DFT results

gaseous MgCpCl⁺ (doublet, cation of: chloro(cyclopentadienyl)magnesium) was studied in ωB97X-D3(BJ), where its shortest centre–ligand Mg–C bond distance equals 2.424 Å, its longest center-to-ligand Mg–C distance equals 2.456 Å, its r(Mg-Cl) equals 2.133 Å and its θ(Cl-Mg-Cp) equals 179 deg.
Within LAK on r2SCAN geometries, an O atom (bonded to 2 In, 1 Ga and 1 Zn; 2.69 Å from the defect) at interstitial H (charge +1; as a hydroxyl; nearest metals In at 2.7 Å, Zn at 2.7 Å, Zn at 2.8 Å, In at 2.8 Å and In at 2.9 Å) in amorphous In-Ga-Zn oxide (In:Ga:Zn = 4:1:1) (remark: such values missed their lab check; a learned potential made the glass) is found to have a C_Q(¹⁷O) of -2.84 MHz.
One Ar atom in amorphous phase of Zr2Al2O7 was studied in r2SCAN+rVV10 (remark: not checked against measurements; a learned potential made the glass), where its binding energy at the deepest site in the host (free gas as zero, negative if bound, median across 5 cells) equals 1.29 eV and its ΔE_sol with ZPE (most stable site, relative to the free gas, < 0 if bound, median of 5 cells) equals 1.32 eV.
Al(CH3)2* → Al(CH3)* + CH3* on C-precovered (8.9 nm⁻²) Al/Rh-terminated RhAl(110) (surface cell area 1.01 nm²) was studied in rev-vdW-DF2 (remark: this method missed its lab check on clean surfaces' barriers; the surface itself rearranges; the layer rearranges into a lower form than its reference; the layer has a lower arrangement that the search missed; counts from the reactant's rearranged layer; the top may be too high, as its layer is in a higher form than the reactant's; may include a further rebuilding of the surface; the layer is metastable; no saddle, and the path may rise further), where its barrier along the proposed path, relative to the adsorbed reactant equals 0.36 eV and its proposed-path peak energy vs. separately adsorbed products equals 0.83 eV.
The ligand transfer F* + SiHCl(CH3)2 → Cl* + SiHF(CH3)2, which hands Cl to a top Zn atom (originally bonded to 4 F and 1 O) on fluorinated wurtzite ZnO(10-10), with 11.9 F per nm² (1.34 nm² cell) was studied in HSE06-D3(BJ)//r2SCAN+rVV10 (remark: r2SCAN+rVV10 missed its lab check on barriers; a lower path may exist; a more strongly bound state lies off this path; the surface is metastable, as it has a lower form), where its overall activation barrier including product desorption (maximum energy increase from any state to a subsequent one) equals 0.55 eV.
A substitutional Ti impurity at the In site complexed with an O interstitial in c-indium sesquioxide (charge -1, C1 symmetry, local vibrational mode: the 4th highest of 4, mostly of atoms other than the defect's O) was studied in r2SCAN (remark: may lie within the host's longitudinal optical band), where its modal KE fraction (O neighbor, 2.38 Å from defect O) equals 0.03.
the reaction COOH* → CO* + OH* on Al/Ru-terminated RuAl(110) was studied in harmonic transition-state theory on optB88-vdW//rev-vdW-DF2 (remark: the same calculation in rev-vdW-DF2 missed its lab check on barriers; the saddle is mainly another motion than the bond's breaking), where its log10(kf/s⁻¹) at 200 °C equals 8.4, its log10(kf/s⁻¹) at 300 °C equals 9.1, its log10(kf/s⁻¹) at 400 °C equals 9.6 and its log10 of the backward rate constant in site⁻¹ s⁻¹ at 300 °C and unit coverages equals -4.3.
An ordered alloy with boron at a site fraction x = 1/4 on the aluminum sublattice of aluminum nitride (P63mc, #186) (wurtzite structure, neutral Al3BN4 cell of symmetry Cm, B fills whole (0001) planes, in tension along [0001], other stresses relaxed) was studied in r2SCAN (remark: the cell distorts with no load, and only one orientation of that was followed; B has broken a bond, so the cell is no longer wurtzite), where its transverse strain ε⊥ orthogonal to [-12-10] and the load under an applied tensile strain of 1% equals -0.2 %, its transverse strain ε⊥ orthogonal to [-12-10] and the load under an applied tensile strain of 2.5% equals -0.5 %, its transverse strain ε⊥ orthogonal to [-12-10] and the load under an applied tensile strain of 5% equals -1.1 %, its transverse strain ε⊥ orthogonal to [-12-10] and the load under an applied tensile strain of 7.5% equals -1.5 %, its transverse strain ε⊥ orthogonal to [-12-10] and the load under an applied tensile strain of 10% equals -2.0 % and its transverse strain ε⊥ orthogonal to [-12-10] and the load under an applied tensile strain of 12.5% equals -2.4 %.
Within B3LYP-D4/C-PCM, the second transition state in the aqueous cleavage of the Si-C bond of Si(OH)3-C6H5 (a cluster model of a low-k film, as made or after a plasma) by F⁻ (3 further explicit waters, etchant at 1 mol/L, associative path; at this point: Si-C breaks and 2 H transfers) is found to have a silicon–carbon separation along the bond to the leaving group of 2.653 Å and an abs(ν_imag) of 316 cm^-1.
a carbon vacancy close to the interface between a SiO2 overlayer and 4H-SiC(1-100) (at a depth of 1.2 Å in the 4H-SiC from interface 2, site bound to 4 Si) was studied in HSE06 (remark: one site in one model; a metastable level; this method missed its lab check), where its trap energy ET − EV for the +1/0 transition, with EV of 4H-SiC equals 1.29 eV, its +1/0 transition level below the CBM of 4H-SiC equals 1.84 eV, its E(+1/0) − EV, with EV of amorphous SiO2 equals 3.79 eV, its thermodynamic transition level (+1/0), energy below the conduction band minimum of amorphous SiO2 equals 3.69 eV, its trap energy ET − EV for the 0/-1 transition, with EV of 4H-SiC equals 2.95 eV and its 0/-1 transition level below the CBM of 4H-SiC equals 0.19 eV.
Within rev-vdW-DF2, monolayer Bi2Se3 on a polar monolayer of α-In2Se3 (1×1 on 1×1 cells, the polar layer strained to fit, as the polar layer's dipole switches from away from Bi2Se3 to toward it) (remark: not checked against measurements; sensitive to the choice of valence shells) is found to have a change in areal energy density of 1.67 meV/Å^2.
an extra Li atom in amorphous GeS2 (charge +1, Fermi level at mid-gap, mean over cells' lowest sites) was studied in DD-PBE0 on r2SCAN geometries (remark: not checked against measurements; a learned potential made the glass; the guest binds to a flaw of the glass in some cells; the glass settled further in some cells), where its E_sol vs. isolated Li atom equals -3.29 eV.
An O atom (bonded to 1 In and 2 Ga; 3.57 Å from the defect) at an O vacancy (charge +2; the missing O was bonded to 1 In and 2 Ga; nearest metals Ga at 2.1 Å, In at 2.1 Å, Ga at 2.6 Å, Ga at 3.0 Å and In at 3.5 Å) in amorphous In-Ga-Zn oxide (In:Ga:Zn = 1:4:1) was studied in HSE06 on r2SCAN geometries (remark: such values missed their lab check; a learned potential made the glass), where its C_Q(¹⁷O) equals 4.75 MHz.
An ordered monolayer of the amine C6H7N (R-NH2 → RNH2*, R = phenyl) on pristine RuO2(110) (3.4 × 10¹⁴ molecules/cm², 2 per cell) was studied in rev-vdW-DF2 (remark: not checked against measurements; r2SCAN+rVV10's magnetism here may be an artefact; without spin, though the layer may be magnetic), where its monolayer formation energy per molecule from the uncoated substrate and the vapor (negative values favorable) equals -2.06 eV and its area-normalized reaction energy with respect to the uncoated substrate and the vapor (negative values favorable) equals -7.0 eV/nm².
Within r2SCAN, an O atom (bonded to 3 In and 1 Zn at 2.05 to 2.26 Å) in amorphous In-Zn oxide (In:Zn = 2:1) (defect-free, quenched sample 7) (remark: such values missed their lab check; a learned potential made the glass) is found to have a C_Q(¹⁷O) of 3.54 MHz and an asymmetry parameter of the nuclear quadrupole interaction of 0.38.
Within PBE0-D3(BJ)//ωB97X-D3(BJ), the prereaction complex for the ligand exchange SiH2(CH3)2(g) + BH3(g) → SiH3CH3(g) + BH2CH3(g) (spin singlet) (remark: not checked against measurements) is found to have a H(298 K) − ΣH(free reactants, 298 K) of -78.0 kJ mol⁻¹.